Crystal & System & Functional & Remark & Result \\
\hline
amorphous-phase SiO$_{2}$ & one NO molecule, solute at rest in its lowest-energy site in one amorphous cell, centred 3.14 Å from the nearest atom of the solute-free host, minimum solute–host separation r(N–O) = 2.99 Å & r²SCAN+rVV10 & a learned potential made the glass; the search can miss sites where the gas takes an electron or reacts & sum of the net Bader charges of the molecule's atoms -0.01 e; molecular spin moment ratio μ$_{mol}$/μ$_{free}$ 0.99; length of the intramolecular bond (r$_{intra}$) 1.166 Å; maximum atomic displacement of the glass 0.04 Å; host strain energy 0.00 eV \\
methylated silica glass (SiCOH) with equal numbers of methyl groups and Si atoms (simulation cell Si$_{22}$C$_{22}$O$_{33}$H$_{66}$) & one N2 molecule, at the TS, bottleneck of one cell, d(center–nearest atom) = 1.94 Å in the unperturbed host, guest–host d$_{min}$ = 2.44 Å for N···H & r²SCAN+rVV10 & the glass is a bond-switching model; what the saddle joins is unconfirmed; a lower path may be missing; the top is approximate, as no saddle converged & sum of the net Bader charges of the molecule's atoms -0.02 e; length of the intramolecular bond (r$_{intra}$) 1.112 Å; maximum atomic displacement of the glass 1.22 Å; host strain energy 0.25 eV \\
organosilicate glass (SiCOH) in porous form (methyl:Si = 2:3, cell formula Si$_{27}$C$_{18}$O$_{45}$H$_{54}$) & one H2 molecule, saddle-point configuration at the limiting constriction of one cell, centered 2.78 Å from the nearest atom of the unperturbed glass matrix, minimum contact distance 2.83 Å (H to H) & r²SCAN+rVV10 & the glass is a bond-switching model; a lower path may be missing & sum of the net Bader charges of the molecule's atoms 0.00 e; length of the intramolecular bond (r$_{intra}$) 0.744 Å; maximum atomic displacement of the glass 0.10 Å; host strain energy 0.00 eV \\